FeCoB2 (space group P2_1/m), biaxial ε∥ = +1.2%, (010) plane; GGA-PBEsol; distance from Fe to its farthest first-shell neighbor: 2.115 Å; ε⊥ (normal to the (010) plane): -1.266 %
BaCaTi2O6 (space group Amm2); GGA-PBE; lattice parameter a: 7.843 Å; b lattice parameter: 5.633 Å; c-axis length: 5.712 Å; mass density: 4.858 g/cm3; average distance from each atom to its closest neighbor: 2.026 Å; minimum first-shell coordination distance d_min of Ba: 2.767 Å